DFT (r2SCAN) run on ordered In0.5Al0.5As0.5Sb0.5 [Pmmn] finished: electronic density of states near the Fermi level (within about 0.2 eV) = 0.357 states/eV per atom
SOGGA11 run on LiSrHfNbO6 [F-43m] finished: lowest zone-centre optic mode frequency (negative when imaginary) = -157.2 cm-1, average high-frequency dielectric constant = 4.880, directionally averaged long-wavelength refractive index = 2.209, birefringence Δn (n_e − n_o) = 0.000
HISS run on Ti4CrN4 [I4/m], +2.4% biaxial strain in the (001) plane (remark: doubtful) finished: mean atomic volume = 10.6 Å^3/atom
r2SCAN-L run on Sr3NiBi2O9 [P-3m1] finished: electronic density of states near the Fermi level (within about 0.4 eV) = 0.116 states/eV per atom
PET-OMat-S (machine-learned potential) run on CoAg2Sn4 [C2/m] finished: E_form = -0.03 eV/atom
HSE06+D3 run on beta-O [R-3m], +1% biaxial strain in the (0001) plane finished: theoretical E_g = 4.31 eV
DSH run on GeBi2Te4 [R-3m], +2% biaxial strain in the (10-10) plane finished: theoretical lowest direct bandgap = 1.005 eV [experiment: unstrained GeBi2Te4 (R-3m): band gap = 0.23 eV]
rVV10 run on C2H8N2 [P21/c], at 3 GPa (remark: doubtful) finished: harmonic average of the effective mass of holes over crystal directions = 1.045 mₑ
DFT (r2SCAN) run on Ti4VN4 [I4/m] finished: mean atomic volume = 10.2 Å^3/atom
SG4 run on LaBi2 [Pnma] (remark: doubtful: it includes the strain energy of another functional's geometry) finished: E_form = -0.79 eV/atom
EV93 run on Cu2NbVO6 [R3], -4.5% uniaxial strain along [0001] (remark: doubtful) finished: harmonic average of the effective mass of holes over crystal directions = 3.046 mₑ
DFT (r2SCAN) run on Sr2RhCoSi2 [P-4m2] finished: E_form = -0.63 eV/atom
HSE06+D3(BJ) run on C7H13Cl2N [P212121], at 2 GPa (remark: without LO-TO splitting) finished: highest-frequency Γ mode without LO–TO splitting = 3187 cm-1
PBEsol+DMFT run on ZrMn2Cu3 [P4/mmm], on the lattice of ZrMn2Zn3 finished: maximum PM-phase persistent d-shell moment = 3.635 μB, maximum short-time (τ = 0) d-shell moment = 3.755 μB
PET-OMAD-S+D3(BJ) (machine-learned potential) run on ordered In0.75Ga0.25Te0.25Se0.75 [Pm], Pm order with 33% unlike pairs finished: mean atomic volume = 27.5 Å^3/atom
DFT-PBEsol run on ordered Mg0.25Cd0.75S [R-3m] finished: mean atomic volume = 19.2 Å^3/atom